Computed values

According to BEEF-vdW, NiPd₄ (R3̄m) (AFM, alternating (112̄0) planes) has a net moment of 0.00 μB per atom.
According to DFT (r2SCAN), Ca₃CuFe₂O₈ (Pmmm) has a net moment of 0.55 μB per atom.
At the TASK level, Fe₄Ga₃Si (Im3̄m) shows a net moment of 1.08 μB per atom.
According to DFT (r2SCAN), Hf2FeSi (Pmmn) has a net moment of 0.32 μB per atom.
According to DFT (PBEsol), CuO₆RuSr₃ (C2/c) has a net moment of 0.17 μB per atom.
According to DFT (PBEsol), CaCrO2 (P4/mmm) (on the lattice of CaCuO2) has a net moment of 0.66 μB per atom.
According to hybrid DFT (HSE06), AlCoF₆ (R3̄) has a net moment of 0.50 μB per atom.
According to HSE06+D3(BJ), S₄Te₂VZr₂ (Cm) has a net moment of 0.20 μB per atom.
According to HSE06+D3(BJ), Hf₂S₆V (R3̄) (biaxial ε_∥ = -3%, (0001) plane) has a net moment of 0.11 μB per atom.
According to DFT (r2SCAN), Co5Ni3Pt2 (Amm2) has a net moment of 1.24 μB per atom.
According to DFT (PBEsol), VCo4Ga3 (Cmcm) has a net moment of 0.26 μB per atom.
In the lab, unstrained Ni (fcc, Fm-3m) shows a saturation moment per atom of 0.604 μB (0 K). According to DFT (PBEsol), Ni (Fm-3m) (+1% biaxial strain in the (110) plane) has a net moment of 0.61 μB per atom.